| Formula | Space group | System | Functional | Remark | ΔHf [eV atom⁻¹] |
|---|---|---|---|---|---|
| Cr₅Ba₅O₁₄ | P3̄m1 | - | hybrid DFT (HSE06) | not the ground state | -2.50 |
| GaY₈Se₄S₃ | R3̄m | - | r²SCAN+D3(BJ) | - | -2.07 |
| SnCd₂Pb₂Se₅ | R3̄m | - | DFT (r2SCAN) | - | -0.61 |
| CoTeI | Pmmn | - | MACE-MPA-0 (machine-learned potential) | doubtful: it includes the strain energy of another functional's geometry | -0.25 |
| CuLuSi | P6₃/mmc | - | r²SCAN+SOC | doubtful: it includes the strain energy of another functional's geometry | -0.69 |
| VSnS4 | P2/c | - | r²SCAN+D3(BJ) | doubtful: it includes the strain energy of another functional's geometry | -0.73 |
| AlAg₃La | I4mm | - | DFT (r2SCAN) | - | -0.24 |
| RhNiMo₆ | Pm3̄ | - | hybrid DFT (HSE06) | - | 0.10 |
| Ga₃FeMg₂ | P6₃/mmc | - | DFT-PBEsol | - | -0.15 |
| Mo₂Nb₂S₃Se₅ | Cm | atomically thin sheet, 1-layer | r²SCAN+D3(BJ) | - | -0.89 |
| AlTlSe₂ | I4/mcm | - | hybrid DFT (HSE06) | - | -0.86 |
| Zn₃Zr₂ | Cmcm | - | hybrid DFT (HSE06) | doubtful: it includes the strain energy of another functional's geometry | -0.26 |
| Mg₆GeO₈ | Fm3̄m | - | SCAN+rVV10 | - | -2.91 |
| Ti2TaGe | P4/mmm | - | hybrid DFT (HSE06) | doubtful: it includes the strain energy of another functional's geometry | -0.41 |
| PbCdKCsO₄ | P2/m | - | mBEEF | - | -1.26 |
| GeSbTe₃ | R3m | - | DFT (LDA) | - | -0.07 |